Computed values

GGA-PBEsol gives Al2 As2 In1 Sb1 (Cm) (remark: doubtful: it relaxed to a cell whose proportions differ from the given one's by over 8%) an atomic volume of 26.4 Å3/atom.
r²SCAN gives Al2 Lu6 N1 (Fm3̄m) an atomic volume of 22.1 Å3/atom.
SevenNet-l3i5 (machine-learned potential) predicts that Bi1 F1 O3 S1 (P2₁/m) has an atomic volume of 18.0 Å3/atom.
SevenNet-0 (machine-learned potential) gives La2Al2PbGe3 (P3m1) an atomic volume of 25.6 Å3/atom.